Calculated properties

Compound & Space group & Case & Functional & Remark & Result \\
\hline
Zr$_2$TiSi$_2$ & P4/mbm, #127 & Ti-site Sc, sublattice concentration 1/6 & r²SCAN-L & doubtful: it includes the strain energy of another functional's geometry & substitution energy 0.1 eV \\
Rb$_3$SbF$_6$ & R3, #146 & Sb-site Hf, sublattice concentration 1/4 & PBEsol & - & substitution energy -4.1 eV \\
Pt2Au13 & P-1 & neutral Pt interstitial, 30-atom cell & HSE06 & - & DOS within ~0.4 eV of E$_F$ 0.262 states/eV per atom \\
V$_2$Pt$_3$Zn & P4/mmm, #123 & (110) slab, film thickness 5.8 Å & MACE-MPA-0 (machine-learned potential) & - & surface energy per unit area 2.1 J/m2 \\
ordered Mg$_2$Si$_{0.75}$Ge$_{0.25}$ & Pm$\bar{3}$m, #221 & - & PET-OMat-S (machine-learned potential) & - & V/N 22 Å^3/atom \\
Sr$_3$Si$_5$ & P31m, #157 & neutral missing Si atom (3-fold site), supercell size: 48 atoms & r2SCAN & - & DOS within ~0.4 eV of E$_F$ 0.322 states/eV per atom \\
SrCaZrPbO6 & R3 & - & r2SCAN & - & Hill-averaged shear modulus G$_H$ 65.71 GPa; Young's modulus (Voigt–Reuss–Hill average) 170.1 GPa; elastic modulus C$_{11}$ 253.1 GPa; elastic modulus C$_{12}$ 118.2 GPa; elastic modulus C$_{13}$ 88.00 GPa; elastic modulus C$_{33}$ 177.7 GPa \\
Sc$_5$ZrSb$_6$ & C2/m, #12 & neutral missing Sc atom (site 3 of 3), relative to the pure elements, supercell of 48 atoms & BEEF-vdW & doubtful: it includes the strain energy of another functional's geometry & formation energy E$_f$ 2.5 eV \\
ScPdGa$_4$ & P2$_1$/m, #11 & - & r2SCAN & - & DOS within ~0.4 eV of E$_F$ 0.272 states/eV per atom \\
La$_3$CoBi & R$\bar{3}$m, #166 & - & MACE-MPA-0 (machine-learned potential) & - & V/N 30 Å^3/atom \\
stannite Cu$_2$CdSnTe$_4$ & - & - & revPBE0 & doubtful & calculated widest DOS gap near the Fermi level E$_F$ 1.285 eV \\
NiN2S2 & C2/m & P substituting for S, 12.5% P & r²SCAN+D3(BJ) & - & calculated widest DOS gap near the Fermi level E$_F$ 0.430 eV; calculated HOMO-LUMO energy gap ΔE$_{HL}$ 0.000 eV \\
YFeGe & I4/mmm, #139 & (100) slab, film thickness 4.0 Å & PBEsol+SOC & - & surface energy per unit area 1.7 J/m2 \\
TaAs$_2$ & I4/mmm, #139 & - & optB88-vdW & doubtful: it includes the strain energy of another functional's geometry & heat of formation -0.1 eV atom⁻¹ \\
YSc$_2$S$_3$ & P$\bar{3}$m1, #164 & (11$\bar{2}$0) slab, film thickness 7.4 Å & LDA & doubtful: it includes the strain energy of another functional's geometry & surface energy per unit area 1.3 J/m2 \\
Zn2SnSe4 & I-42m & In substituting for Sn, 1 in 5 & PBEsol & - & calculated widest DOS gap near the Fermi level E$_F$ 0.850 eV; calculated HOMO-LUMO energy gap ΔE$_{HL}$ 0.000 eV \\